Simulation summary

| compound | system | functional | remark | shortest bond from adsorbate Cu to surface Al [Å] | shortest bond from adsorbate O to surface Al [Å] | longest C-C bond length within the adsorbate [Å] | Cu-O bond length within the adsorbate [Å] | longest C-O bond length within the adsorbate [Å] |
|---|---|---|---|---|---|---|---|---|
| Cu(acac)2 adsorbed on Al-terminated θ-CuAl2(001) precovered with 15.9 Al per nm² | 1.83 nm² cell, acac: acetylacetonate | rev-vdW-DF2 | a bond is so stretched that an adsorbate may be little more than its pieces; an adsorbed state may be short-lived; it may split as it lands | 2.42 | 1.80 | 1.51 | 2.02 | 1.31 |